Computed values

formula & method & Ag height above the topmost atoms of the clean surface [angstrom] & distance of Ag from the ideal lattice position [angstrom] & distance from the silver atom to its nearest ruthenium neighbor [angstrom] & QTAIM charge of Ag [e] & largest host-lattice atomic displacement u_max [angstrom] \\
\hline
Ru(10-11) with one Ru atom 4.4 Å below the surface replaced by Ag & rev-vdW-DF2 & -4.34 & 0.03 & 2.70 & -0.13 & 0.11 \\